Within r2SCAN, Co5Pd (10-10) (P-3m1) (t_film = 8.8 Å) is found to have a surface formation energy of 2.18 J/m². Within PBEsol, the (110) surface of Ti3Ta2Ru4Co (P4mm) (8.6 Å film) is found to have a near-Fermi-level density of states (DOS, window half-width ≈ 0.2 eV) of 0.764 states/eV per atom.